- tetragonal CeFeGe₃ (space group I4mm), -2% uniaxial strain along [001]: r²SCAN lowest zone-center optical phonon frequency (negative if imaginary) 105.2 1/cm
- KZn2BSe3Cl2 (space group R32): LDA lowest zone-center optical phonon frequency (negative if imaginary) -46.60 1/cm
- monoclinic Sn₅S₂Te₃ (space group Cm), +2% biaxial strain in the (001) plane: r²SCAN lowest zone-center optical phonon frequency (negative if imaginary) 32.81 1/cm
- Rb2ZnGeTe4 (space group I-42m): PBE0 lowest zone-center optical phonon frequency (negative if imaginary) 43.99 1/cm
- tetragonal HfWSn (space group I4/mmm): HSE06 lowest zone-center optical phonon frequency (negative if imaginary) 70.89 1/cm
- tetragonal SnGeSi₆ (space group P4̄2m), +2.4% biaxial strain in the (001) plane, other dimensions held: r²SCAN lowest zone-center optical phonon frequency (negative if imaginary) 97.90 1/cm
- monoclinic scandium sesquisulfide (Sc₂S₃) (space group C2/m), -1.5% uniaxial strain along [010]: r²SCAN lowest zone-center optical phonon frequency (negative if imaginary) 85.34 1/cm, mean high-frequency relative permittivity 7.196, n∞ (orientational average) 2.683
- orthorhombic cesium lead tribromide, -0.8% uniaxial strain along [001]: PBEsol lowest zone-center optical phonon frequency (negative if imaginary) 18.98 1/cm, mean high-frequency relative permittivity 4.102, n∞ (orientational average) 2.025
- zinc-blende beryllium selenide, +1.5% biaxial strain in the (001) plane: PBEsol lowest zone-center optical phonon frequency (negative if imaginary) 495.9 1/cm, κl,avg (300 K) 100.8 W m⁻¹ K⁻¹, lattice thermal conductivity κ⊥ (normal to c) at room temperature 101.6 W m⁻¹ K⁻¹, lattice contribution to the c-axis thermal conductivity at room temperature 99.17 W m⁻¹ K⁻¹, direction-averaged lattice contribution to the thermal conductivity at room temperature with every element isotopically pure 241.2 W m⁻¹ K⁻¹
- tetragonal NaBaAgSnSe₄ (space group I4̄): r²SCAN lowest zone-center optical phonon frequency (negative if imaginary) 31.12 1/cm
- Au3Ag (space group Pmm2), at 1.5 GPa: PET-OMat-S (machine-learned potential) lowest zone-center optical phonon frequency (negative if imaginary) 42.57 1/cm
- orthorhombic In₃Al₂NSb₄ (space group Imm2): SevenNet-l3i5 (machine-learned potential) lowest zone-center optical phonon frequency (negative if imaginary) 37.80 1/cm
- Rb4PbP2 (space group R-3m): HSE06 lowest zone-center optical phonon frequency (negative if imaginary) -304.1 1/cm
- monoclinic Co₂NiAl₃ (space group C2/m), -3% biaxial strain in the (001) plane: HSE06 lowest zone-center optical phonon frequency (negative if imaginary) 188.7 1/cm
- orthorhombic Ta₃Pt₄Cu (space group Pmmm), on the lattice of Ta3Ru4Cu: PBEsol lowest zone-center optical phonon frequency (negative if imaginary) -111.6 1/cm
- tetragonal Pd₅AgSi (space group P4/mmm): HSE06 lowest zone-center optical phonon frequency (negative if imaginary) 74.60 1/cm